First-principles data

According to DD-RSH-CAM, Li on Cd's site in Cd3O2S in Cc (site 4a at 0.06 0.4 0.04) has a (1+/0) donor level above the valence band of 0.17 eV, a (1+/0) donor level below the conduction band of 1.41 eV, a (0/1−) acceptor level above the valence band of 0.73 eV and a (0/1−) acceptor level below the conduction band of 0.85 eV.

According to hybrid DFT (HSE06), the Fe_{Cu} defect in Cu2CdGeTeS3 in Cm has a (1+/0) donor level above the valence band of 1.15 eV and a (1+/0) donor level below the conduction band of 0.05 eV.